Simulation summary

r2SCAN+rVV10 run on Tl2SnF2Br3Cl (space group Cm, no. 8) finished: average nearest-neighbor distance for chlorine atoms = 2.437 Å, average nearest-neighbor distance for bromine atoms = 2.599 Å
HSE06 hybrid DFT run on CsRbH2BrCl3 (space group C2) finished: average nearest-neighbor distance for chlorine atoms = 1.505 Å, average nearest-neighbor distance for bromine atoms = 1.896 Å
r2SCAN meta-GGA run on BaHCl2 (space group P2/m, no. 10) finished: average nearest-neighbor distance for chlorine atoms = 2.938 Å
HSE06 hybrid DFT run on ordered Cs0.5Rb0.5HBrCl (space group C2, no. 5) finished: average nearest-neighbor distance for chlorine atoms = 1.397 Å, average nearest-neighbor distance for bromine atoms = 1.930 Å
HSE06 hybrid DFT run on Cs2PtIClBr2 (space group Pm, no. 6) finished: average nearest-neighbor distance for chlorine atoms = 2.324 Å, average nearest-neighbor distance for iodine atoms = 2.598 Å
HSE06 hybrid DFT run on Cs2CaI3Cl (space group Immm, no. 71) finished: average nearest-neighbor distance for chlorine atoms = 2.708 Å
HSE06 hybrid DFT run on FrAgSnCl4F2 (space group C2, no. 5) finished: average nearest-neighbor distance for chlorine atoms = 2.448 Å